{"formula": "alpha-platinum dioxide", "sg": "P-3m1, trigonal", "xc": "r²SCAN+D3(BJ)", "cell volume per atom [Å³/atom]": 11}
{"formula": "RbK2F3", "sg": "Immm, orthorhombic", "xc": "PET-MAD-S 1.6 (machine-learned potential)", "cell volume per atom [Å³/atom]": 21}